Formula, System, Theory, Remark, Harmonic wavenumber [cm^-1]
amorphous SiO2 surface with 4.1 OH groups per nm², "band of the bend of OH bonded to Si (mixed with the motion of the slab's own bonds; the higher in wavenumber of 2 such; one mode per cell) at the reacting site before the step O-H* + SiHCl3 → O-SiHCl2* + HCl, 1.5 nm² surface cell", DFT (PBEsol), "such values missed their lab check in r2SCAN+rVV10; one small patch, and a learned potential made the glass; less sure, as it couples to atoms that were held", 852
amorphous InGaZnO4 surface with 6.9 OH groups per nm², "loss peak (mostly the symmetric C-H stretch of CH3 bonded to C) in the infrared difference spectrum (after less before, reacting groups only, field normal to the surface, 20 cm-1 line width) of the step O-SiH2(NHtBu)* + H2O → O-SiH2(OH)* + tBuNH2 (earlier: SiH2(NHtBu)2 binds at O-H and loses NHtBu as tBuNH2), 1.2 nm² surface cell", r2SCAN+rVV10, "such values missed their lab check in r2SCAN+rVV10; one small patch, and a learned potential made the glass; the product may have lower forms", 3021